First-principles data

According to a mean-field microkinetic model on rev-vdW-DF2 (worse than guessing on published processes), thermal ALD of MoSi2 on Si-terminated tetragonal MoSi2(112) from MoO2Cl2, then Si3H8 (doses: 10 Pa for 2 s then 100 Pa for 10 s, with 5 s purges) (remark: this model missed its lab check; some by-products' volatility is assumed; saturation is unsure, as dense layers rebuild the surface; no growth of MoSi2, with solid SiO2 favoured; that may be false, as this functional puts deposition too far uphill; not yet steady) has a net Mo GPC at 100 °C of 0.00 atoms/nm², a net Si GPC at 100 °C of 0.0067 atoms/nm², a net Mo GPC at 200 °C of 0.00 atoms/nm² and a net Si GPC at 200 °C of 0.00 atoms/nm². At the a mean-field microkinetic model on RPBE//rev-vdW-DF2 (worse than guessing on published processes) level, thermal molybdenum ALD on Mo(321) with allyl(cyclopentadienyl)molybdenum dicarbonyl followed by H2O (doses: 10 Pa for 2 s then 100 Pa for 10 s, with 5 s purges) (remark: this model missed its lab check; every site acts as a step edge in the model; the precursor already loosens a ligand as it lands; the model has no sink for the precursor's carbon, so any that stays limits growth; saturation is unsure, as dense layers rebuild the surface; no growth of Mo, with solid C favoured; that may be false, as this functional puts deposition too far uphill) shows a net Mo GPC at 100 °C of 0.00 atoms/nm² and a net Mo GPC at 200 °C of 0.00 atoms/nm².